Calculated properties

compound & symmetry & system & method & remark & result \\
\hline
Ta3Mo5 & P4/mmm & - & HSE & - & elastic tensor component C33 432.1 GPa; elastic tensor component C44 75.84 GPa; polycrystalline Poisson's ratio ν (Hill average) 0.322; vL (polycrystal) 5.504 km/s; shear sound speed (polycrystalline) 2.818 km/s; Debye temperature (elastic) 371.0 K \\
Ta3Hf3GeSi2 & P-62m & - & GGA-PBEsol & - & electronic density of states near the Fermi level (within about 0.2 eV) 0.542 states/eV per atom \\
KBaP & F4̄3m, cubic & - & QSGW & - & calculated bandgap 2.30 eV \\
KNaPH & P3m1, trigonal & uniaxial [112̄0] strain of +3% & HSE & - & lattice constant a 4.973 Å; unit-cell edge length c 4.336 Å; ρ 1.650 g/cc; mean distance to the closest neighbouring atom 2.172 Å; distance from sodium to the closest atom in its first coordination shell 2.868 Å; maximum first-shell bond length around sodium 2.917 Å \\
Mg₂Zn₂S₃Se & R3m, rhombohedral & - & r²SCAN & - & E_f -1.24 eV per atom \\
Ta4W2Mo3 & P-3m1 & - & r²SCAN & - & electronic density of states near the Fermi level (within about 0.2 eV) 0.604 states/eV per atom \\
Fe₄Ni₅Pt & Amm2, orthorhombic & - & HSE & - & net magnetic moment μ 1.63 μB per atom \\
Co2PtNi & Amm2 & - & r²SCAN & - & net magnetic moment μ 1.26 μB per atom \\
Nb₁₂InAl₃ & Pmmm, orthorhombic & uniaxial [010] strain of +1.5% & GGA-PBEsol & - & strain energy per atom 1.816 meV/atom; uniaxial stress σ (positive in tension) 2.998 GPa \\
Ag₈Pb & I4/mmm, tetragonal & - & GFN1-xTB (tight binding) & - & mean atomic volume 19.3 A^3/atom \\
Ti3WCu2 & P4/mmm & - & r²SCAN & - & incompressibility 152 GPa \\
Ca₄AgSnN₂ & Amm2, orthorhombic & - & SOGGA & - & electronic density of states near the Fermi level (within about 0.2 eV) 0.289 states/eV per atom \\
O3-NaScO₂ & - & +4.5% shear deformation between [0001] and [11̄00] & HSE & - & calculated smallest valence-to-conduction band gap at the same k-point 6.554 eV; median optical transition energy 10.39 eV; strain energy per atom 3.925 meV/atom; τ 2.429 GPa \\
Li2CdGeS3Se & Cm & - & r²SCAN & - & GH 18.80 GPa; Young's modulus E in the Hill approximation 49.16 GPa; polycrystalline Poisson's ratio ν (Hill average) 0.308; vL (polycrystal) 4.373 km/s; shear sound speed (polycrystalline) 2.305 km/s \\
Zr₄NbC₄ & I4/m, tetragonal & - & PET-OMat-S (machine-learned potential) & without LO-TO splitting & maximum zone-center phonon frequency (no LO-TO splitting) 634 1/cm \\
Fe₂ZnSi & P4/mmm, tetragonal & +4.5% strain along [001], no Poisson relaxation & TPSS & - & calculated bandgap 0.00 eV \\
RbAlP & C2/m & - & PET-MAD-S 1.6 (machine-learned potential) & without LO-TO splitting & maximum zone-center phonon frequency (no LO-TO splitting) 360 1/cm \\
ZrRuCoGa & P4̄2m, tetragonal & - & WC & - & electronic density of states near the Fermi level (within about 0.4 eV) 0.376 states/eV per atom; spin polarisation in the vicinity of the Fermi level 1.84 % \\
Rb₄CuAu₃O₈ & Cm, monoclinic & - & HSE & - & lattice constant a 9.647 Å; lattice constant b 11.74 Å; unit-cell edge length c 6.564 Å; ρ 5.399 g/cc; mean distance to the closest neighbouring atom 2.145 Å; β (conventional cell) 111.6 deg \\
La₇YO₁₂ & Pm, monoclinic & - & PET-OMat-S (machine-learned potential) & - & mean atomic volume 15.8 A^3/atom \\
LiCdInSe3 & Cm & +3% biaxial strain in the (010) plane, other dimensions held & PBEsol+D3(BJ) & - & calculated smallest valence-to-conduction band gap at the same k-point 0.935 eV \\
thortveitite-type indium pyrosilicate & - & uniaxial [001] strain of +1.6% & GGA-PBEsol & - & strain energy per atom 1.294 meV/atom; uniaxial stress σ (positive in tension) 2.339 GPa \\
NaIn₂I₃ & Immm, orthorhombic & - & LDA & - & mean atomic volume 35.9 A^3/atom \\
MnCoLi₂ & P4/mmm, tetragonal & - & r²SCAN & doubtful & min. optical phonon freq. at Γ (imag. as negative) 146.9 1/cm \\